Calculated properties

According to r2SCAN+rVV10, the reaction Ru(EtCp)* + H2 → RuH(EtCp)* + H* (with that H on an atom that held the fragment) on amorphous Al2O3 with 7.2 OH per nm², carrying the product of O-H* + Ru(EtCp)2 → O-Ru(EtCp)* + EtCpH (1.11 nm² cell) (remark: not checked against measurements; one patch of a glass that a learned potential made; the slab has a lower form) has a ΔE‡ relative to the separated reactants of 0.61 eV and a reaction energy from the separated reactants to the adsorbed products of 0.09 eV.
At the r2SCAN+rVV10 level, the reaction Si-H + NH3 → Si-NH2 + H2 of one molecule with one Si-H bond in hydrogenated amorphous SiC with 42 atomic percent hydrogen (simulated as Si₄₀C₄₄H₆₀) (at one 1.5 Å Si–H bond selected for a low transition-state energy, attacked Si coordinated by 1 H and 3 C, leaving H by 1 Si) (remark: barely checked against measurements; the glass is a bond-switching model; other bonds change too; probably about 0.2 eV too low, to judge by coupled cluster on molecules) shows an energy of the transition state with respect to the separated reactants (free molecule and glass) of 1.50 eV and an energy barrier relative to the most stable pre-reaction complex at the bond of 1.79 eV.
At the rev-vdW-DF2//r2SCAN+rVV10 level, the reaction AlMe2(OiPr) → AlMe(OiPr)* + Me* (AlMe2(OiPr) = isopropoxodimethylaluminium) at a full inhibitor layer of (dimethylamino)trimethylsilane (bound by SiMe3(NMe2) → SiC5H14N* + ½ H2; 1.9 per nm²), less one molecule per cell, on pristine Ru(0001) (slab cell with a surface area of 1.57 nm²) (remark: not checked against measurements; an unconfirmed saddle) shows a ΔE‡ relative to the separated reactants of -2.15 eV.
At the r2SCAN on r2SCAN+rVV10 geometries level, the reaction B-O + H2 → B-H + H-O of one molecule with one B-O bond in borophosphosilicate glass with three B and two P to 14 Si (modelled as Si28B6P4O75) (at one 1.35 Å bond picked as typical, with the attacked B bonded to 3 O, and the leaving O to 1 B and 1 Si at an angle of 149° to the bond) (remark: barely checked against measurements; the glass is a bond-switching model; probably about 0.2 eV too low, to judge by coupled cluster on molecules; the attacked bond doesn't fully break) shows an energy of the transition state with respect to the separated reactants (free molecule and glass) of 2.24 eV and an energy barrier relative to the most stable pre-reaction complex at the bond of 2.24 eV.
According to rev-vdW-DF2//r2SCAN+rVV10, the reaction Ru(tmm)(CO)3 → Ru(tmm)(CO)2* + CO (Ru(tmm)(CO)3 = tricarbonyl(trimethylenemethane)ruthenium) at a full inhibitor layer of pivalic acid (bound by tBuCOOH + NH2* → C5H9O2* + NH3; 3.4 per nm²), less one molecule per cell, on amorphous Si₃N₄ surface with 4.3 NH₂ nm⁻² and 4.3 NH nm⁻² (slab cell with a surface area of 1.16 nm²) (remark: not checked against measurements; an unconfirmed saddle; its edge-sharing tetrahedra may be unusually reactive; one patch of a glass that a learned potential made; the slab has a lower form) has a ΔE‡ relative to the separated reactants of 2.27 eV, an ETS − EIS, with the adsorbed state as initial state (IS) of 2.91 eV and a ΔETS = ETS(with inhibitor) − ETS(without inhibitor), best site on each surface of 1.29 eV.
At the rev-vdW-DF2 on r2SCAN+rVV10 geometries level, the reaction Si-O + H2O → Si-OH + H-O of one molecule with one Si-O bond in a-MgSiO₃ (avg. over 3 typical bond sites) (remark: barely checked against measurements; a learned potential made the glass; probably about 0.2 eV too low, to judge by coupled cluster on molecules; the search is unsure in glasses with a metal; at some sites the attacked bond doesn't fully break) shows an energy of the transition state with respect to the separated reactants (free molecule and glass) of 1.38 eV.
At the r2SCAN+rVV10 level, the reaction RuCp2 → C10H9Ru* + H* (by C-H scission; RuCp2 = bis(cyclopentadienyl)ruthenium) at a full inhibitor layer of acetic acid (bound by AcOH → C2H3O2* + ½ H2; 6.7 per nm²), less one molecule per cell, on pristine Cu(111) (slab cell with a surface area of 1.48 nm²) (remark: not checked against measurements; an unconfirmed saddle; the inhibitors move aside, over an unknown barrier) shows a ΔE‡ relative to the separated reactants of 1.74 eV, an ETS − EIS, with the adsorbed state as initial state (IS) of 2.38 eV and a ΔETS = ETS(with inhibitor) − ETS(without inhibitor), best site on each surface of 1.52 eV.
According to rev-vdW-DF2//r2SCAN+rVV10, the reaction O-SiMe2(NMe2)* + O3 → O-SiMe(NMe2)(CH2-OOOH)* (oxidant's insertion; following O-H* + SiMe2(NMe2)2 → O-SiMe2(NMe2)* + HNMe2; the grafted Si is bonded to one O of the surface) on OH-terminated α-cristobalite SiO₂(101), 4.9 single SiOH/nm² (lateral cell area of 1.63 nm²) (remark: not checked against measurements; one determinant describes ozone poorly) has a ΔETS with reactants at infinite separation as reference of 0.61 eV and an activation energy for the back reaction of 2.08 eV.
According to r2SCAN+rVV10, the etch step (*Si)SiCl3 + Cl(g) → *Si• + SiCl4(g) (Cl• breaking the last Si-Si back bond; once the site has reacted with 2 HCl) on Si(111) with a full layer of H, one on each top Si atom (A = 1.15 nm² per surface cell) (remark: this method missed its lab check on barriers; a barrierless path may exist; its electronic state is in doubt; semilocal DFT tends to lower or remove radicals' barriers; the path was followed in a higher electronic state; without the halogen atom's spin-orbit coupling) has a saddle-point energy relative to the separated reactants of -0.03 eV.
At the ωB97M-V//r2SCAN+rVV10 level, the reaction O-H* + HfCl4 → O-HfCl3* + HCl at a full inhibitor layer of ethanol (bound by EtOH + OH* → C2H5O* + H2O; 5.9 per nm²), less one molecule per cell, on amorphous HfO2 with 6.7 OH per nm² (1.19 nm² cell) (remark: not checked against measurements; one patch of a glass that a learned potential made) shows a ΔE‡ relative to the separated reactants of 0.33 eV, an ETS − EIS, with the adsorbed state as initial state (IS) of 1.00 eV, a ΔETS = ETS(with inhibitor) − ETS(without inhibitor), best site on each surface of 1.93 eV, a reaction energy from the separated reactants to the adsorbed products of 0.31 eV and a reaction energy from the separated reactants to the separated products of 0.53 eV.
At the r2SCAN+rVV10 level, the reaction [C4H9S]* + Ru(tmm)(CO)3 → [C4H9S]Ru(tmm)(CO)2* + CO (Ru(tmm)(CO)3 = tricarbonyl(trimethylenemethane)ruthenium) at a full inhibitor layer of butanethiol (bound by BuSH + OH* → C4H9S* + H2O; 2.7 per nm²), less one molecule per cell, on amorphous TiO2 with 4.1 OH per nm² (1.46 nm² cell) (remark: not checked against measurements; from a constrained structure, not a true saddle; one patch of a glass that a learned potential made) shows a ΔE‡ relative to the separated reactants of 0.35 eV and an ETS − EIS, with the adsorbed state as initial state (IS) of 0.97 eV.
At the r2SCAN+rVV10 level, the reaction ZrCl4 → ZrCl3* + Cl* at a full inhibitor layer of butanethiol (bound by BuSH → C4H9S* + ½ H2; 5.6 per nm²) on TiN (100), bare (slab cell with a surface area of 1.78 nm²) (remark: not checked against measurements; other bonds change too; the inhibitors move aside, over an unknown barrier; the reference layer relaxed to a lower form; the top may be a constrained point on the way into the layer) shows a ΔE‡ relative to the separated reactants of 2.55 eV and a ΔETS = ETS(with inhibitor) − ETS(without inhibitor), best site on each surface of 4.92 eV.